Calculated properties

HSE06 (partly with r²SCAN force constants) + T-matrix and Boltzmann transport run on β-trisilicon tetranitride, sulfur incorporated on the nitrogen sublattice (S_N), N position 2c on the triad axis, defect charge +1, n_defect = 1 × 10²⁰ cm⁻³, carrier–phonon scattering omitted, orientation-averaged (remark: the same calculation in r2SCAN missed its lab check on dopants that give free carriers; the defect's scattering is probably a little low; this method makes the pure crystal's conductivity far too high) finished: added lattice thermal resistivity Δ(1/κL) at 300 K = 3.2 m K/kW